Computed values

When the reaction HfCl4 → HfCl3* + Cl* at a full inhibitor layer of aniline (bound by aniline → aniline*; 1.3 per nm²), less one molecule per cell, on bare iridium(111) (1.59 nm² cell, gas at 10 Pa) is calculated with transition-state theory on rev-vdW-DF2//r2SCAN+rVV10 (remark: not checked against measurements; the product can fall back, so it assumes a further step that takes 1 s; with estimated vibrations), the log10 of the site-normalized net reaction rate in s⁻¹ at 150 °C, with competing channels neglected is -3.1, the log10 of the site-normalized net reaction rate in s⁻¹ at 250 °C, with competing channels neglected is -2.4 and the log10 of the site-normalized net reaction rate in s⁻¹ at 350 °C, with competing channels neglected is -1.9.

We ran transition-state theory on r2SCAN+rVV10 on the reaction [C4H9S]* + HfCp2Me2 → Me* + [C4H9S]Hf(C5H5)2Me (HfCp2Me2 = bis(cyclopentadienyl)dimethylhafnium) at a full inhibitor layer of butanethiol (bound by BuSH → C4H9S* + ½ H2; 6.1 per nm²), less one molecule per cell, on bare tungsten(110) (1.48 nm² cell, gas at 10 Pa) (remark: not checked against measurements; from a constrained structure, not a true saddle; the final products' energy is unknown; the reference layer relaxed to a lower form; with estimated vibrations) and found that its log10 of the site-normalized net reaction rate in s⁻¹ at 150 °C, with competing channels neglected is -52.7, its log10 of the site-normalized net reaction rate in s⁻¹ at 250 °C, with competing channels neglected is -43.4 and its log10 of the site-normalized net reaction rate in s⁻¹ at 350 °C, with competing channels neglected is -37.0.

We ran HSE06-D3(BJ)//r2SCAN+rVV10 on the reaction O-H* + HfCl4 → O-HfCl3* + HCl at a full inhibitor layer of CF3C2H4SH (bound by CF3C2H4SH + OH* → C3H4SF3* + H2O; 3.3 per nm²), less one molecule per cell, on amorphous HfO2 surface bearing 6.7 OH groups per nm² (1.19 nm² cell) (remark: not checked against measurements; one patch of a glass that a learned potential made) and found that its ΔE‡ relative to the separated reactants is -0.74 eV, its E_TS − E_IS, with the adsorbed state as initial state (IS) is 0.90 eV, its transition-state energy difference between the inhibited and uninhibited surfaces (inhibited − uninhibited, each at its best site) is 1.02 eV, its reaction energy from the separated reactants to the adsorbed products is -0.89 eV and its E(separated products) − E(separated reactants) is -0.64 eV.

When tetrakis(tert-butoxo)hafnium adsorbed on amorphous Si3N4 with 4.3 F and 4.3 NH per nm² (1.16 nm² cell, gas at 10 Pa) is calculated with transition-state theory on ωB97M-V//r2SCAN+rVV10 (remark: not checked against measurements; crowded by its periodic images; one patch of a glass that a learned potential made; the slab has a lower form), the log10(equilibrium coverage) of the molecularly adsorbed species at 250 °C, as a fraction of sites and with reactions neglected is -4.1.

We ran transition-state theory on optB88-vdW//r2SCAN+rVV10 on the reaction Hf(NMe2)4 → C8H23HfN4* + H* (by C-H scission; Hf(NMe2)4 = tetrakis(dimethylamido)hafnium) at a full inhibitor layer of butanoic acid (bound by nPrCOOH → C4H7O2* + ½ H2; 6.1 per nm²) on bare copper(111) (1.48 nm² cell, gas at 10 Pa) (remark: not checked against measurements; a surface atom is drawn up, over an unknown barrier; from a constrained structure, not a true saddle; with estimated vibrations) and found that its log10 of the surface reaction rate constant relative to the adsorbed state, k in s⁻¹, T = 250 °C is -24.8.

When the reaction Ru(EtCp)2 → C14H17Ru* + H* (by C-H scission, on the surface's metal atoms; Ru(EtCp)2 = bis(ethylcyclopentadienyl)ruthenium) at a full inhibitor layer of octylphosphonic acid (bound by OctPO3H2 → PC8H18O3* + ½ H2; 5.0 per nm²) on clean TiN(100) surface (1.78 nm² cell, gas at 10 Pa) is calculated with transition-state theory on optB88-vdW//r2SCAN+rVV10 (remark: not checked against measurements; from a constrained structure, not a true saddle; its electronic state is in doubt; the final products' energy is unknown; with estimated vibrations), the log10 of the site-normalized net reaction rate in s⁻¹ at 150 °C, with competing channels neglected is -32.4, the log10 of the site-normalized net reaction rate in s⁻¹ at 250 °C, with competing channels neglected is -26.4 and the log10 of the site-normalized net reaction rate in s⁻¹ at 350 °C, with competing channels neglected is -22.3.

We ran transition-state theory on optB88-vdW//r2SCAN+rVV10 on the reaction [C5H7O2]* + MoO2Cl2 → Cl* + [C5H7O2]MoO2Cl* at a full inhibitor layer of acetylacetone (enol) (bound by Hacac + OH* → C5H7O2* + H2O; 3.6 per nm²), less one molecule per cell, on amorphous Al2O3 surface bearing 7.2 OH groups per nm² (1.11 nm² cell, gas at 10 Pa) (remark: not checked against measurements; a surface atom is drawn up, over an unknown barrier; from a constrained structure, not a true saddle; one patch of a glass that a learned potential made; the product can fall back, so it assumes a further step that takes 1 s; the slab has a lower form; the top may be a constrained point on the way into the layer; with estimated vibrations) and found that its log10 of the site-normalized net reaction rate in s⁻¹ at 550 °C, with competing channels neglected is -12.7.

We ran rev-vdW-DF2//r2SCAN+rVV10 on the reaction Mo(NMe2)3* + H2 → MoH(NMe2)2* + HNMe2 on methylated amorphous SiO2 (a model of SiOCH), with 2.8 Si-CH3 and 1.4 OH per nm², carrying the product of O-H* + Mo(NMe2)4 → O-Mo(NMe2)3* + HNMe2 (1.45 nm² cell) (remark: not checked against measurements; a bond of the adsorbed molecule is much longer than in the gas; one patch of a glass that a learned potential made; the reference surface isn't in its lowest form; the reference surface relaxed to a lower form; the slab may have a lower form) and found that its E_TS − E_IS, with the adsorbed state as initial state (IS) is 1.20 eV.

We ran transition-state theory on rev-vdW-DF2//r2SCAN+rVV10 on B2H6 adsorbed on dimerized Ge(100)-(2×1) surface saturated with one H atom per dimer atom (1.28 nm² cell, gas at 10 Pa) (remark: not checked against measurements) and found that its log10(equilibrium coverage) of the molecularly adsorbed species at 250 °C, as a fraction of sites and with reactions neglected is -8.9.

We ran rev-vdW-DF2//r2SCAN+rVV10 on the reaction Mo(MeCp)(CO)2(NO) → Mo(CO)2(NO)* + MeCp* (Mo(MeCp)(CO)2(NO) = dicarbonyl(methylcyclopentadienyl)(nitrosyl)molybdenum) on a-WO3 surface (4.1 OH nm⁻²) representing the native oxide of tungsten (1.46 nm² cell) (remark: r2SCAN+rVV10 missed its lab check on barriers; from a constrained structure, not a true saddle; one patch of a glass that a learned potential made) and found that its E_TS − E_IS, with the adsorbed state as initial state (IS) is 1.48 eV and its ΔE‡ relative to the separated reactants is 0.73 eV.

We ran r2SCAN+rVV10 on the reaction RuCp2 → Ru(C5H5)* + C5H5* (RuCp2 = bis(cyclopentadienyl)ruthenium) on disordered RuO2 layer on Ru(0001), with 3.8 OH per nm² (a model of ruthenium's native oxide) (1.57 nm² cell) (remark: not checked against measurements; one patch of a glass that a learned potential made) and found that its ΔE_r for forming the adsorbed products from the non-interacting reactants, with the surface annealed is -0.86 eV.

We ran transition-state theory on r2SCAN+rVV10 on the reaction Ru(acac)2(CO)2 → C12H13O6Ru* + H* (by C-H scission; Ru(acac)2(CO)2 = bis(acetylacetonato)dicarbonylruthenium) on bare platinum(111) (1.67 nm² cell, gas at 10 Pa) (remark: this method missed its lab check on sticking probabilities; the adsorbed molecule has a nearly broken bond) and found that its activation energy of the reaction from the adsorbed state, from the local Arrhenius slope at 250 °C is 0.67 eV, its lg(A/s⁻¹) for the forward reaction of the adsorbed reactant, T = 250 °C is 12.6 and its log10 of the surface reaction rate constant relative to the adsorbed state, k in s⁻¹, T = 250 °C is 6.2.

When the reaction SiCl4 → SiCl3* + Cl* on clean p(2×2)-reconstructed Si0.5Ge0.5(100) surface with asymmetric dimers (1.22 nm² cell, gas at 10 Pa) is calculated with transition-state theory on rev-vdW-DF2//r2SCAN+rVV10 (remark: this method missed its lab check on sticking probabilities; a lower path may exist; one random arrangement of the alloy; the product may have a lower form; the saddle covers only part of the step), the log10 of the site-normalized net reaction rate in s⁻¹ at 250 °C, with competing channels neglected is -0.1, the log10 of the site-normalized net reaction rate in s⁻¹ at 350 °C, with competing channels neglected is 0.0 and the log10 of the site-normalized net reaction rate in s⁻¹ at 450 °C, with competing channels neglected is -0.4.

When the reaction Ru(acac)2(CO)2 → Ru(acac)(CO)2* + acac* (Ru(acac)2(CO)2 = bis(acetylacetonato)dicarbonylruthenium) at a full inhibitor layer of acetic acid (bound by AcOH → C2H3O2* + ½ H2; 7.6 per nm²), less one molecule per cell, on bare ruthenium(0001) (1.57 nm² cell, gas at 10 Pa) is calculated with transition-state theory on r2SCAN+rVV10 (remark: not checked against measurements; a surface atom is drawn up, over an unknown barrier; from a constrained structure, not a true saddle; its electronic state is in doubt; with estimated vibrations), the lg(A/s⁻¹) for the forward reaction of the adsorbed reactant, T = 250 °C is 11.4 and the log10 of the surface reaction rate constant relative to the adsorbed state, k in s⁻¹, T = 250 °C is -44.4.

When an inhibitor layer of butanethiol (bound by BuSH → C4H9S* + ½ H2) on clean NiAl(110) surface (0.92 nm² cell) is calculated with rev-vdW-DF2//r2SCAN+rVV10 (remark: r2SCAN+rVV10 missed its lab check on layers' densities and losses), the reaction energy per added molecule from 0 to 1.1 per nm² is -1.30 eV.

When HfCl4 adsorbed on a full inhibitor layer of pyridine (bound by pyridine → C5H4N* + ½ H2; 5.2 per nm²) on clean c-TaN(100), distorted (1.54 nm² cell) is calculated with r2SCAN+rVV10 (remark: its electronic state is in doubt; the ideal slab's distortion is peculiar to this cell; the reference layer relaxed to a lower form), the shortest Hf–H distance between the molecule and an inhibitor (Hf in the molecule, H in the inhibitor) is 3.19 Å, the Δz of the precursor's Hf from the undisturbed layer's top heavy atom, positive above it is 3.9 Å and the net Bader charge on the adsorbed molecule is -0.18 e.